Calculated properties

1. MgCdSSe (space group P3m1): HSE06@PBE calculated band gap 2.61 eV
2. cubic Mg4TeS3 (space group Pm-3m): PBEsol volume 19.7 Å³ per atom
3. orthorhombic CoNiSi(100) surface (space group Pnma), 9.8 Å thick: PBEsol calculated band gap 0.00 eV
4. hexagonal tantalum phosphide (TaP) (space group P-6m2), (11-20) surface plane, 11.5 Å thick: WC density of states within about 0.2 eV of the Fermi level 0.432 states/eV per atom